Formula & Symmetry & System & Functional & Remark & Result \\
\hline
HfPdSi2 & Pmc21 & - & PET-OMAD-S (machine-learned potential) & - & average volume per atom 16 Å³ per atom \\
ordered PbS₀.₈Te₀.₂ & Immm & neutral vacancy on the S sublattice (V_{S}) (site 2 of 2), 30-atom cell, μ_i = μ_i(pure element) & BEEF-vdW & doubtful: it includes the strain energy of another functional's geometry & defect formation enthalpy ΔH_f 2.2 eV \\